Computed values

a free-standing (100) film of 6 cation layers cut from polar orthorhombic (Pca21) HfO2, polar axis c, 1×2 cell, bare, doped with 2 Lu for Hf and 1 O vacancy per 51 Å² cell, dopants in the outermost cation layer
functional: r2SCAN on r2SCAN+rVV10 geometries
remark: not checked against measurements; the doped film is only metastable
solution energy (taking up bixbyite Lu2O3 and giving off monoclinic HfO2): 0.229 eV per Lu
change on doping in the vacuum-level step (face near the dopants minus far face): -0.71 eV